When La5AuSn3 (space group P63/mcm) is calculated with r2SCAN meta-GGA, the saturation magnetization is 0.077 T and the spin polarization P at the Fermi energy is 68 %.
We ran r2SCAN meta-GGA on MnCu6Zn5 (space group Immm) and found that its saturation magnetization is 0.33 T and its spin polarization P at the Fermi energy is -5 %.